Si(110):H (1 H per top Si) + 0.8 HF/nm², recoil ejection of H from the surface, single trajectory, H bonded to 1 surface Si atom and 1.14 Å lower than the highest atom, given 4.007 eV of kinetic energy along the outward normal, 1.25 nm² supercell, T = 0 K by r2SCAN molecular dynamics → force pulling the H back (at 1.98 fs) 1.89 eV/Å, force pulling the H back (at 4.24 fs) 2.88 eV/Å, force pulling the H back (at 7.33 fs) 1.84 eV/Å, force pulling the H back (at 12.41 fs) 0.55 eV/Å, force pulling the H back (at 20.51 fs) 0.19 eV/Å, force pulling the H back (at 31.01 fs) 0.11 eV/Å